{"formula": "bare Mo(110) slab", "case": "surface Mo atom (bonded to 10 Mo, and to 2 C and N of the adsorbate; level with the adsorbate-free surface's top heavy atom) beside intact adsorbed imidazole, θ = 0.89 nm⁻²", "xc": "r²SCAN+rVV10", "shortest bond length Mo-Mo [Å]": 2.65, "longest bond length Mo-Mo [Å]": 3.33, "shortest bond length Mo-C (to the adsorbate) [Å]": 2.14, "longest bond length Mo-C (to the adsorbate) [Å]": 2.25, "bond length Mo-N (to the adsorbate) [Å]": 2.25}